Simulation summary

PBEsol gives the (100) surface of CaCu2GeS4 in I-42m (14.5 Å film) an ionization energy of 5.04 eV.

MACE-MPA-0+D3(BJ) (machine-learned potential) predicts that a neutral rubidium vacancy in PbRb2Te2 in Ibam, #72 (30-atom cell, from the pure elements) (remark: doubtful: it relaxed to a cell whose proportions differ from the given one's by over 8%) has a formation energy E_f of 2.02 eV.

r2SCAN+SOC gives Ir6MoV in P-6m2, #187 a density of states within about 0.4 eV of the Fermi energy of 0.527 states/eV per atom.

HSE06 predicts that a neutral strontium vacancy (site 1 of 2) in Al3LaO12Sr3Ta in Amm2, #38 (40-atom cell) has a density of states within about 0.4 eV of the Fermi energy of 0.385 states/eV per atom.

PBEsol predicts that gallium substituting for germanium in Cu2Sb-type manganese aluminum germanide (1 in 8) has a substitution energy E_sub of 0.02 eV.

PBEsol predicts that Ag2Te2Se in C2/m has a V/N of 25.2 Å³ per atom.

HSE06+D3 gives a sheet of HgI2 in I41/amd (1 layer) a calculated energy gap of 2.92 eV. In the lab, bulk HgI2 (alpha, tetragonal) shows a band gap of 2.13 eV.

HSE06 predicts that the (001) cobalt(II) tellurite surface in Pnma, #62 (7.9 Å film) (remark: not the ground state) has an ionization energy of 6.56 eV.

r²SCAN gives the (100) FeNi3 surface in P4/nmm, #129 (3.7 Å film) a workfunction of 4.13 eV.

r²SCAN predicts that a neutral barium vacancy in BaCuSn in P63/mmc, #194 (24-atom cell) has an average outward relaxation of the first-neighbor shell around the defect of 0.020 angstrom and a largest host-atom relaxation distance of 0.103 angstrom.

r²SCAN predicts that the (110) GaRuScZr surface in P4mm, #99 (6.9 Å film) has a density of states within about 0.2 eV of the Fermi energy of 0.805 states/eV per atom.

r²SCAN predicts that a neutral indium vacancy (site 2 of 3) in AlIn5 in Cmmm, #65 (36-atom cell) (remark: doubtful: the cells may differ in a second way, such as a distortion that only some of them made, so their differences needn't come from the stated change) has an average outward relaxation of the first-neighbor shell around the defect of -0.223 angstrom and a largest host-atom relaxation distance of 0.966 angstrom.

r²SCAN gives KRbCdCl2Br2 in Cmcm an enthalpy of formation of -1.79 eV/atom.

HSE06 gives ZrTiWTe6 in P312 (remark: doubtful: it includes the strain energy of another functional's geometry) a ΔE_mix vs. P-31m ZrTi2Te6 and P-31m ZrW2Te6 of 22.75 meV per atom.

r²SCAN gives a neutral indium vacancy (site 1 of 3) in In3N7Sc3Y in Cm, #8 (42-atom cell) an average outward relaxation of the first-neighbor shell around the defect of 0.118 angstrom and a largest host-atom relaxation distance of 0.136 angstrom.

LDA predicts that Si substituting for Co in C15 NbCo2 in Fd-3m (1 in 16) (remark: doubtful: it includes the strain energy of another functional's geometry) has a substitution energy E_sub of -1.84 eV.

r²SCAN predicts that a neutral indium vacancy (site 2 of 2) in Br6CsIn2Y in R3, #146 (30-atom cell) has a total magnetic moment per cell of 1 μ_B and a largest local spin magnetic moment μ_spin of 0.377 μ_B.

TPSS predicts that the (100) GeO8SrV2 surface in C2/m, #12 (12.6 Å film) has an ionization energy of 6.39 eV.

r2SCAN+rVV10 gives Cd substituting for Mg in zinc-blende MgSe in F-43m (1 in 27) a substitution energy E_sub of 1.47 eV.

HISS predicts that the (100) Ga5Mn2 surface in P4/mbm, #127 (8.7 Å film) has a total magnetic moment per atom of 1.08 Bohr magnetons per atom.

PBEsol+D3(BJ) gives GaInO3 in Cmc21, #36 (remark: doubtful: it relaxed to a cell whose proportions differ from the given one's by over 8%) a calculated energy gap of 1.03 eV. Experiment gives GaInO3 (β-Ga2O3 type, C2/m) a band gap of 3.3 eV (approximate).

r2SCAN+SOC predicts that Bi substituting for Sn (next to 1 Ge and 3 Sn) in Sn5Ge7 in P3 (1 in 15) has a density of states within about 0.4 eV of the Fermi energy of 0.189 states/eV per atom.

HSE06 gives Au8Ga2Sb in C2/m an enthalpy of formation of -0.04 eV/atom.

r²SCAN gives a neutral silver vacancy (site 4 of 7) in Ag14AlMg in Amm2, #38 (32-atom cell) (remark: doubtful) a density of states within about 0.4 eV of the Fermi energy of 0.292 states/eV per atom.

LDA gives As4Co3La2Rh in P-4m2, #115 (remark: doubtful: it includes the strain energy of another functional's geometry) an enthalpy of formation of -0.90 eV/atom.

r²SCAN gives manganese substituting for molybdenum in AlMoNi2 in P4/mmm, #123 (1 in 8) a cell parameter a of 2.693 angstrom, a lattice parameter c of 6.759 angstrom, a mean dopant-site bond length (CN = 12) of 2.674 angstrom and a relative change in volume per atom of -0.166 %.

PBEsol predicts that the (311) L12 Ir3Ta surface (5.9 Å film) has a density of states within about 0.2 eV of the Fermi energy of 1.114 states/eV per atom.

PBEsol gives the (11-20) CuGaLaPd surface in R3m, #160 (8.7 Å film) a surface energy γ of 1.22 J m-2.

LDA predicts that the (100) surface of BeZn3S4 in I-42m (7.8 Å film) has a calculated min. direct gap of 1.104 eV.

HSE06 predicts that the (100) BaIn2Te4 surface in I422, #97 (12.7 Å film) has a calculated min. direct gap of 2.047 eV.

PBEsol gives F6NaRh in Fm-3m, #225 a spin polarization near the Fermi level of -92.54 % and a largest local spin magnetic moment μ_spin of 1.029 μ_B.

r2SCAN+D3(BJ) gives the (110) Ge3Si surface in I-42d, #122 (11.9 Å film, hydrogen-capped) a surface energy γ relative to the bulk crystal and gas-phase H2 of 0.409 J m-2.